body-centered cubic gold
functional: PBE
remark: doubtful
density of states within about 0.2 eV of the Fermi level: 0.229 states/eV per atom

L12 Pd3Fe in Pm-3m, No. 221
functional: PBE
net magnetic moment: 1.08 μB/atom
observed: saturation moment per atom 1.06 μB (Cu3Au type, 300 K)

(11-20)-oriented dimolybdenum carbide surface in P-3m1, No. 164, 6.1 Å film
functional: PBE
mean distance to the nearest neighbour: 2.059 Å
distance between the film's outermost nuclei: 4.768 Å
shortest distance between two atoms: 2.016 Å

Ga3Te2Se in C2/m, No. 12
functional: PBE+D3(BJ)
lattice constant a: 17.09 Å
lattice constant b: 4.006 Å
lattice constant c: 10.14 Å
density: 5.344 g/cm³
mean distance to the nearest neighbour: 2.526 Å
β of the conventional cell: 103.4 °

Ba2BiTaO6 in R-3, No. 148, neutral Ta vacancy (V_Ta), 40-atom cell, from the pure elements
functional: PBE
remark: doubtful
formation energy: 11.27 eV

In2BP2As in I-4m2, No. 119, neutral antisite In on the As sublattice (In_As), 30-atom cell, from the pure elements
functional: r2SCAN
formation energy: 2.04 eV

lutetium diboride, slab model of the (11-20) surface, about 10 Å thick, with Zr for the outermost Lu
functional: r2SCAN
density of states within about 0.2 eV of the Fermi level: 0.394 states/eV per atom

(10-10)-oriented WZ indium(III) phosphide surface, 14.3 Å film
functional: Vashishta (force field)
surface energy: 0.50 J/m2
observed: InP (F-43m): surface energy 0.86 J/m² ((110) face, fracture surface energy)

GeBiSbTe4 in R3m, No. 160, neutral Sb interstitial (Sb_i), 28-atom cell
functional: rev-vdW-DF2
largest shift of a host atom: 0.965 Å

Nb2Mo3 in C2/m, (100) surface, 19.4 Å film
functional: r2SCAN
surface energy: 3.09 J/m2

Cu2O in Pn-3m, (111) surface, 7.4 Å film
functional: PBEsol
mean distance to the nearest neighbour: 1.831 Å
distance between the film's outermost nuclei: 6.151 Å
shortest distance between two atoms: 1.814 Å

1T-titanium diselenide
functional: PBE+D3(BJ)
lattice constant a: 3.482 Å
lattice constant c: 5.862 Å
observed: a = 3.535 Å (CdI2 type)

Cu2NI in C2, No. 5
functional: RPBE
volume: 21.9 Å³/atom

(11-20)-oriented Zn4SSe2Te surface in P3m1, No. 156, 4.1 Å film
functional: PBEsol
computed band gap: 2.97 eV

Ga3AlP2As2 in Cm, No. 8
functional: PBEsol
shortest distance between two atoms: 2.361 Å

KAgBr2 in P-3m1, No. 164
functional: PW91
lowest optical phonon at the zone centre (negative if imaginary): 56.43 cm⁻¹

hafnium orthosilicate in Cmmm, No. 65, Sb incorporated on the Si sublattice (Sb_Si), 1 in 4
functional: PBE
remark: doubtful: it includes the strain energy of another functional's geometry
substitution energy: 3.52 eV

ordered In0.5Al0.5N in P3m1, No. 156
functional: PBEsol
computed widest gap near the Fermi level: 0.327 eV
computed gap between filled and empty levels: 0.327 eV
observed: In0.5Al0.5N (alloy, wurtzite, P63mc): optical gap 2.56 eV (film, sputtered on sapphire, degenerate n-type 10^20-10^21 cm-3, Burstein-Moss shifted)

NaVO2 in C2/m, No. 12, neutral Na vacancy (Vac_Na), under +1.5% of biaxial strain in the (001) plane ({0001} on the underlying hexagonal axes), 36-atom cell, from the pure elements
functional: WC
remark: not the ground state; doubtful: it includes the strain energy of another functional's geometry
formation energy: 0.73 eV

FePtNi6 in Fm-3m, No. 225, Cu incorporated on the Fe sublattice (Cu_Fe), 1 in 4
functional: r2SCAN
remark: doubtful: it includes the strain energy of another functional's geometry
substitution energy: 0.39 eV

HfZrNbN3 in Imm2, No. 44, neutral Nb vacancy (V_Nb), 30-atom cell, from the pure elements
functional: PBE
formation energy: 0.74 eV

NbSSe in P3m1, No. 156
functional: PBEsol
remark: doubtful
density of states within about 0.4 eV of the Fermi level: 0.687 states/eV per atom

(11-20)-oriented BaNa2S2 surface in P-3m1, No. 164, 9.1 Å film
functional: PBE
computed smallest direct gap: 2.421 eV

HfSSe in P3m1, No. 156, Zr incorporated on the Hf sublattice (Zr_Hf), 1 in 9
functional: LDA
computed widest gap near the Fermi level: 0.395 eV
computed gap between filled and empty levels: 0.395 eV